We ran DD-r2SCAN on a Ni<sub>Si</sub> center in zinc-blende Si<sub>0.5</sub>Ge<sub>0.5</sub> (ordered-alloy cell, N↑ − N↓ equivalent to 1 μB with defect charge +1 and 2 μB with defect charge 0) (remark: the same atoms are lower as another defect; the spin is unsure; such values missed their lab check) and found that its vertical emission energy if radiative (electron capture at charge +1) is 0.98 eV, its vertical photoionization energy (electron release from charge 0) is 1.06 eV and its vertical photoionization energy (hole release from charge +1) is 0.12 eV.
When a Zn<sub>i</sub> center in diamond cubic elemental silicon (spin magnetic moments of 0 and 1 μB in charge states +2 and +1, respectively) is calculated with HSE (remark: such energies were too low in their lab check), the vertical emission energy if radiative (electron capture at charge +2) is 0.81 eV, the vertical photoionization energy (electron release from charge +1) is 0.83 eV, the vertical emission energy if radiative (hole capture at charge +1) is 0.31 eV and the vertical photoionization energy (hole release from charge +2) is 0.33 eV.
We ran r²SCAN on a F<sub>i</sub> center in monoclinic indium gallium zinc oxide in P2/m (cation-ordered cell, M = 1 μB at charge 0, M = 0 μB at charge -1) (remark: such energies were too low in their lab check) and found that its vertical emission energy if radiative (electron capture at charge 0) is 0.12 eV and its vertical photoionization energy (hole release from charge 0) is 1.67 eV.
When Ga on Si's site in α-quartz SiO2 in P3221 (net spin 2 μB at charge +1 and 1 μB at charge 0, in a metastable form at charge 0) is calculated with r²SCAN (remark: one charge would lose its carrier to a band; such energies were too low in their lab check), the vertical emission energy if radiative (electron capture at charge +1) is 6.40 eV and the vertical photoionization energy (hole release from charge +1) is 0.21 eV.
We ran HSE on the V<sub>O</sub>–V<sub>O</sub> complex in β-gallia in C2/m (3-fold Ga-coordinated O site (mean distance 1.91 Å) and 4-fold Ga-coordinated O site (mean distance 2.01 Å), total magnetic moment 1 μB for q = +3 and 0 μB for q = +2, metastable configuration for q = +2) (remark: one charge is never the lowest (negative U); the pair isn't bound at some charges; the host also self-traps holes; such energies were too low in their lab check) and found that its vertical emission energy if radiative (hole capture at charge +2) is 0.36 eV and its vertical photoionization energy (hole release from charge +3) is 3.10 eV.
We ran r²SCAN on a P<sub>O</sub> center in monoclinic hafnium dioxide in P2<sub>1</sub>/c (at the O site with 3 Hf neighbors (average distance 2.08 Å), spin moment 0 μB in the +3 charge state and 1 μB in the +2 charge state, with the +3 charge state in a metastable structure) (remark: it has rearranged away from the named sites; one charge is never the lowest (negative U); the host also self-traps holes; such energies were too low in their lab check) and found that its vertical emission energy if radiative (hole capture at charge +2) is 0.33 eV and its vertical photoionization energy (hole release from charge +3) is 3.65 eV.
We ran DD-r2SCAN on a Cu<sub>Ge</sub> center in diamond-cubic germanium in Fd-3m (spin magnetic moments of 1 and 0 μB in charge states -2 and -3, respectively) (remark: such values missed their lab check) and found that its vertical emission energy if radiative (electron capture at charge -2) is 0.05 eV, its vertical photoionization energy (electron release from charge -3) is 0.18 eV, its vertical emission energy if radiative (hole capture at charge -3) is 0.52 eV and its vertical photoionization energy (hole release from charge -2) is 0.65 eV.
When a Cu<sub>Hf</sub> center in monoclinic ordered Hf<sub>0.5</sub>Zr<sub>0.5</sub>O<sub>2</sub> in Pc (spin magnetic moments of 2 and 1 μB in charge states -1 and -2, respectively) is calculated with HSE (remark: such energies were too low in their lab check), the vertical emission energy if radiative (electron capture at charge -1) is 3.20 eV and the vertical photoionization energy (electron release from charge -2) is 5.15 eV.
When a Ni<sub>i</sub> center in wurtzite gallium(III) nitride in P6<sub>3</sub>mc (spin magnetic moments of 2 and 1 μB in charge states +2 and +1, respectively) is calculated with r²SCAN (remark: such energies were too low in their lab check), the vertical emission energy if radiative (electron capture at charge +2) is 0.70 eV and the vertical photoionization energy (hole release from charge +2) is 1.67 eV.
We ran r²SCAN on a Hg<sub>Si</sub> center in 4H-carborundum (Si_h site, net magnetic moment 2 μB when the charge is 0 and 1 μB when it is -1) (remark: such energies were too low in their lab check) and found that its vertical emission energy if radiative (electron capture at charge 0) is 1.57 eV, its vertical photoionization energy (electron release from charge -1) is 2.06 eV, its vertical emission energy if radiative (hole capture at charge -1) is 0.55 eV and its vertical photoionization energy (hole release from charge 0) is 1.03 eV.
When Tc replacing Ga in zinc-blende gallium phosphide in F-43m (overall spin moment 0 μB when the defect charge is 0, 1 μB when it is -1) is calculated with r²SCAN (remark: such energies were too low in their lab check), the vertical emission energy if radiative (electron capture at charge 0) is 0.24 eV, the vertical photoionization energy (electron release from charge -1) is 0.56 eV, the vertical emission energy if radiative (hole capture at charge -1) is 1.29 eV and the vertical photoionization energy (hole release from charge 0) is 1.61 eV.
We ran DD-r2SCAN on a Rh<sub>Si</sub> center in β-trisilicon tetranitride (spin magnetic moments of 0 and 1 μB in charge states +1 and 0, respectively) (remark: such values missed their lab check) and found that its vertical emission energy if radiative (electron capture at charge +1) is 4.67 eV, its vertical photoionization energy (electron release from charge 0) is 6.15 eV, its vertical emission energy if radiative (hole capture at charge 0) is 0.81 eV and its vertical photoionization energy (hole release from charge +1) is 2.28 eV.
When a vacancy of Hf in HfSiO4 in I41/amd (net spin 0 μB at charge -2 and 1 μB at charge -3) is calculated with DD-r2SCAN (remark: a lower electronic state was found; one charge is never the lowest (negative U); such values missed their lab check), the vertical emission energy if radiative (electron capture at charge -2) is 0.62 eV and the vertical photoionization energy (hole release from charge -2) is 7.96 eV.
When an Os<sub>Zr</sub> center in baddeleyite (zirconium oxide) (spin magnetic moments of 2 and 1 μB in charge states 0 and -1, respectively) is calculated with r²SCAN (remark: the host also self-traps holes; such energies were too low in their lab check), the vertical emission energy if radiative (hole capture at charge -1) is 2.14 eV and the vertical photoionization energy (hole release from charge 0) is 3.61 eV.
We ran r²SCAN on a C<sub>i</sub> center in corundum (aluminium oxide) (μ<sub>tot</sub>(q = +1) = 1 μB, μ<sub>tot</sub>(q = 0) = 0 μB, q = 0 in a metastable atomic configuration) (remark: one charge is never the lowest (negative U); such energies were too low in their lab check) and found that its vertical emission energy if radiative (electron capture at charge +1) is 0.62 eV, its vertical photoionization energy (electron release from charge 0) is 5.63 eV, its vertical emission energy if radiative (hole capture at charge 0) is 1.53 eV and its vertical photoionization energy (hole release from charge +1) is 6.53 eV.
When a V<sub>O</sub> center in hexagonal lanthanum(III) oxide in P-3m1 (at the O site with 6 La neighbors (average distance 2.73 Å), spin moment 0 μB in the 0 charge state and 1 μB in the -1 charge state) is calculated with DD-r2SCAN (remark: one charge is never the lowest (negative U); the host also self-traps holes; such values missed their lab check), the vertical emission energy if radiative (hole capture at charge -1) is 4.54 eV.
We ran HSE on Pt on Ga's site in CuAu-I ordered InGaAs2 in P-4m2 (net spin 0 μB at charge +1 and 1 μB at charge 0) (remark: the spin is unsure; such energies were too low in their lab check) and found that its vertical emission energy if radiative (electron capture at charge +1) is 0.39 eV, its vertical photoionization energy (electron release from charge 0) is 0.55 eV, its vertical emission energy if radiative (hole capture at charge 0) is 0.08 eV and its vertical photoionization energy (hole release from charge +1) is 0.24 eV.